DFT results

According to r2SCAN ΔSCF on r2SCAN+rVV10 geometries, a C atom (in C4H10N; bonded to 2 H, N and C; one of 2 alike) of reacted Hf(NEt2)4 (split into C12H30HfN3 (on O) and C4H10N (on Mo)) on O(2×1)/Mo(110) with threefold-hollow adsorption at θ_O = 0.5 (θ = 0.55 nm⁻²) (remark: its lab check passed, but had no case like this; other products may be lower) has a core-level C 1s binding energy (from the Fermi level, calibrated to one measured line) of 285.14 eV. According to r2SCAN ΔSCF on r2SCAN+rVV10 geometries, a C atom (in C6H7; bonded to H and 2 C, and to Ni of the surface; one of 3 alike) of reacted Pt(MeCp)Me3 (split into C2H6Pt (on Ni and Si), C6H7 (on Ni and Si) and CH3 (on Si)) on bare NiSi(010), in the setting Pnma, whose b is the shortest axis (coverage 0.89 per nm²) (remark: its lab check passed, but had no case like this; the thin slab distorts; the surface is metastable, as it has a lower form; other products may be lower) has a core-level C 1s binding energy (from the Fermi level, calibrated to one measured line) of 284.30 eV. At the PBEsol ΔSCF on r2SCAN+rVV10 geometries level, a C atom (bonded to N and 2 C; one of 2 alike) of intact adsorbed benzotriazole on clean m-ZrO2(-111) (θ = 0.75 nm⁻²) (remark: its lab check passed, but had no case like this) shows a core-level C 1s binding energy (from the vacuum level of the adsorbate-free surface, calibrated to one measured line) of 291.79 eV. According to r2SCAN ΔSCF on r2SCAN+rVV10 geometries, a C atom (in C8H13Pt; bonded to 3 H and Pt; one of 2 alike) of reacted Pt(MeCp)Me3 (split into C8H13Pt (on Ge) and CH3 (on Ge)) on bare Ge(100) in the p(2×2) buckled-dimer reconstruction (θ = 0.78 nm⁻²) (remark: its lab check passed, but had no case like this; other products may be lower) has a core-level C 1s binding energy (from the vacuum level of the adsorbate-free surface, calibrated to one measured line) of 288.66 eV. At the r2SCAN ΔSCF on r2SCAN+rVV10 geometries level, a C atom (in C4H12NSi; bonded to 3 H and Si) of reacted SiMe3(NMe2) (split into C4H12NSi (on Ta), CH2 (on Ta) and H (on Ta)) on bare θ-TaN(0001), ending in Ta (coverage 1.12 per nm²) (remark: its lab check passed, but had no case like this; the surface is metastable, as it has a lower form; other products may be lower) shows a core-level C 1s binding energy (from the Fermi level, calibrated to one measured line) of 284.03 eV. According to r2SCAN ΔSCF on r2SCAN+rVV10 geometries, a C atom (in C6H16NSi; bonded to 3 H and C; one of 4 alike) of the adsorbed product of the step SiH3* → SiH2* + H* (earlier: SiH3(NiPr2) dissociates at its bond to NiPr2) on bare α-Al2O3(0001) (coverage 0.73 per nm²) (remark: its lab check passed, but had no case like this; the product may have lower forms) has a core-level C 1s binding energy (from the vacuum level of the adsorbate-free surface, calibrated to one measured line) of 289.10 eV. According to PBEsol ΔSCF on r2SCAN+rVV10 geometries, a C atom (in C5H5Mg; bonded to H, 2 C and Mg; one of 5 alike) of reacted MgCp2 (split into C5H5Mg (on Ir) and C5H5 (on Ir)) on adsorbate-free Ir(111) (θ = 0.98 nm⁻²) (remark: its lab check passed, but had no case like this; other products may be lower; a charge-transfer final state, so the main line may lie higher) has a core-level C 1s binding energy (from the Fermi level, calibrated to one measured line) of 284.12 eV. At the PBEsol ΔSCF on r2SCAN+rVV10 geometries level, a C atom (in C8H20HfN2; bonded to 3 H and C; one of 4 alike) of the adsorbed product of the step O-Hf(NEt2)3* + H → O-Hf(NEt2)2* + HNEt2 (earlier: Hf(NEt2)4 binds at O-H and loses NEt2 as HNEt2) on α-cristobalite SiO2(101) with 4.9 single silanols per nm² (coverage 0.61 per nm²) (remark: its lab check passed, but had no case like this; the product may have lower forms) shows a core-level C 1s binding energy (from the vacuum level of the adsorbate-free surface, calibrated to one measured line) of 289.96 eV. According to HSE06 ΔSCF on r2SCAN+rVV10 geometries, a C atom (bonded to 3 H and C; one of 2 alike) of intact adsorbed ZnEt2 on amorphous InGaZnO4 with 6.9 OH per nm² (coverage 0.43 per nm²) (remark: its lab check passed, but had no case like this; one small patch, and a learned potential made the glass; the surface is metastable, as it has a lower form) has a core-level C 1s binding energy (from the vacuum level of the adsorbate-free surface, calibrated to one measured line) of 289.14 eV. According to r2SCAN ΔSCF on r2SCAN+rVV10 geometries, a C atom (bonded to F, and to 2 Si and 2 Ti of the surface) of intact adsorbed CF on bare TiSi2 (001) substrate (C54 phase) (θ = 0.64 nm⁻²) (remark: its lab check passed, but had no case like this; the thin slab distorts; the surface is metastable, as it has a lower form; at best metastable, as a reacted form is lower) has a core-level C 1s binding energy (from the Fermi level, calibrated to one measured line) of 284.73 eV. According to r2SCAN ΔSCF on r2SCAN+rVV10 geometries, a C atom (bonded to 2 O and C) of intact adsorbed EtCOOH on adsorbate-free Co(0001) (θ = 1.19 nm⁻²) (remark: its lab check passed, but had no case like this) has a core-level C 1s binding energy (from the Fermi level, calibrated to one measured line) of 287.40 eV. At the r2SCAN ΔSCF on r2SCAN+rVV10 geometries level, a C atom (in C4H10Al; bonded to 2 H, C and Al; one of 2 alike) of reacted AlEt3 (split into C4H10AlF (with F from the slab, on F) and C2H5 (on Si)) on (0001) surface of β-Si3N4 with 6.0 F/nm² and 6.0 NH/nm² (θ = 0.67 nm⁻²) (remark: its lab check passed, but had no case like this; other products may be lower) shows a core-level C 1s binding energy (from the vacuum level of the adsorbate-free surface, calibrated to one measured line) of 288.57 eV.